Task: estimate the r²SCAN result for the iridium sulfide IrS$_2$ in Pnma, No. 62.
Answer: bulk modulus B 138 GPa

Task: estimate the r²SCAN result for the gadolinium aluminum germanide GdAl$_2$Ge$_2$ in P-3m1, No. 164.
Answer: bulk modulus B 77 GPa

Q: What does r²SCAN give for Mn2V3O8 in C2/m?
A: The bulk modulus B is 152 GPa.

Task: estimate the r²SCAN+rVV10 result for CuGeSiP$_3$ in Cm, No. 8.
Answer: bulk modulus B 100 GPa

Q: What does r²SCAN give for the gallium rhodium tin oxide Ga$_{16}$RhSn$_7$O$_{32}$ in Cm, No. 8?
A: The bulk modulus B is 68 GPa.

Task: estimate the r²SCAN+rVV10 result for BaCu intermetallic in P6$_3$/mmc, No. 194.
Answer: bulk modulus B 18 GPa

Q: What does r²SCAN give for CdPdAs$_4$O$_{12}$ in P-31m, No. 162?
A: The bulk modulus B is 159 GPa.

Q: What does r²SCAN+rVV10 give for Y5Ge3N in P63/mcm?
A: The bulk modulus B is 91 GPa.

Task: estimate the r²SCAN result for Ti$_3$Cu$_4$ intermetallic in I4/mmm, No. 139.
Answer: bulk modulus B 149 GPa

Q: What does r²SCAN+rVV10 give for In$_2$AsTe$_3$ in Immm, No. 71?
A: The bulk modulus B is 52 GPa.

Q: What does r²SCAN give for the hafnium tantalum vanadium nitride HfTaVN in P4/nmm, No. 129?
A: The bulk modulus B is 226 GPa.

Q: What does r²SCAN+rVV10 give for Bi$_2$(SeO$_3$)$_2$(SeO$_4$) in C2/c, No. 15?
A: The bulk modulus B is 43 GPa.

Task: estimate the r²SCAN result for ε-Ti2N in P42/mnm.
Answer: bulk modulus B 217 GPa

Task: estimate the r²SCAN result for ZrMoAl intermetallic in Cmcm, No. 63.
Answer: bulk modulus B 152 GPa

Q: What does r²SCAN+rVV10 give for the scandium titanium antimonide ScTiSb in P4/nmm, No. 129?
A: The bulk modulus B is 98 GPa.

Task: estimate the r²SCAN result for the yttrium indium sulfide YInS$_3$ in P2$_1$/m, No. 11.
Answer: bulk modulus B 38 GPa

Task: estimate the r²SCAN result for cubic NaMn$_7$O$_{12}$.
Answer: bulk modulus B 215 GPa

Task: estimate the r²SCAN result for B2 AuCd in Pm-3m.
Answer: bulk modulus B 107 GPa

Q: What does r²SCAN give for Sr$_2$MnSbO$_6$ in I4/m, No. 87?
A: The bulk modulus B is 151 GPa.

Q: What does r²SCAN give for Ni4Pt4Ga in I4/mmm?
A: The bulk modulus B is 227 GPa.

Q: What does r²SCAN+rVV10 give for Ag2HgSe2SnTe2 in C2, monoclinic?
A: The bulk modulus B is 36 GPa.

Q: What does r²SCAN give for HfTa3Ga2 in Fmm2?
A: The bulk modulus B is 183 GPa.

Task: estimate the r²SCAN result for La$_4$Mg$_3$Al intermetallic in R-3m, No. 166.
Answer: bulk modulus B 37 GPa

Task: estimate the r²SCAN+rVV10 result for Tl3VSe4 in I-43m.
Answer: bulk modulus B 28 GPa